DFT results

Y2Mo3Ge4 (Pnma)
functional: r²SCAN
4p-projected electron count per Ge site in the occupied bands: 2.8
centroid of the occupied Ge 4p PDOS (E$_{F}$ = 0): -3.52 eV

Zr$_{4}$NiRu (I422, no. 97)
functional: r²SCAN
4d-projected electron count per Zr site in the occupied bands: 3.0
centroid of the occupied Zr 4d PDOS (E$_{F}$ = 0): -1.77 eV
3d-projected electron count per Ni site in the occupied bands: 8.8
centroid of the occupied Ni 3d PDOS (E$_{F}$ = 0): -2.36 eV
4d-projected electron count per Ru site in the occupied bands: 7.4
centroid of the occupied Ru 4d PDOS (E$_{F}$ = 0): -2.74 eV